Simulation summary

formula, case, theory, remark, result
a free-standing (-101) film of 8 cation layers cut from monoclinic (P21/c) HfO2, with 1 HCl taken up on each face per 35 Å² cell, one-shot HSE06 on r2SCAN+rVV10 orbitals and geometries, not checked against measurements; sensitive to the arrangement of H; the k-mesh can miss a band edge, depth of the bulk conduction band minimum below the mean vacuum level of the two faces 3.12 eV
unsupported (101) nanosheet comprising 8 cationic layers of orthorhombic Pca21-Hf0.5Zr0.5O2, "polar axis c, Hf and Zr in alternate planes, with 1 × (O²⁻ added on the positive face and O²⁻ taken off on the negative face) per 37 Å² cell", r2SCAN+rVV10, not checked against measurements; it may have no barrier to the lower form; only metastable; the k-mesh can miss a band edge, "Eea relative to the bulk conduction-band edge (positively polarised face) 3.03 eV; electron affinity E_vac − EC (bulk EC, surface with negative bound polarization charge) 0.60 eV"
unsupported (010) nanosheet comprising 6 cationic layers of orthorhombic Pca21-ZrO2, "polarization axis c, -3% applied biaxial strain, adsorbate-free", one-shot HSE06 on r2SCAN+rVV10 orbitals and geometries, not checked against measurements; the k-mesh can miss a band edge, "bulk-referenced EA on the higher-vacuum-level side of the slab 2.99 eV; EA (bulk band edge, lower-vacuum-level surface) 2.95 eV"
free-standing α-PbO2-type (Pbcn) TiO2(100) slab with 6 cation layers, "Miller indices referred to a 4.5 × 5.5 × 4.9 Å cell, clean surface", one-shot HSE06 on r2SCAN+rVV10 orbitals and geometries, not checked against measurements; one-shot gaps come out too wide in this compound; the k-mesh can miss a band edge, depth of the bulk conduction band minimum below the mean vacuum level of the two faces 4.24 eV